[r2SCAN+rVV10//rev-vdW-DF2] the reaction Ru(CH3CH)* → Ru* + CH3CH* on Ru(10-15) (remark: the same calculation in rev-vdW-DF2 missed its lab check): activation energy from the adsorbed reactant = 0.79 eV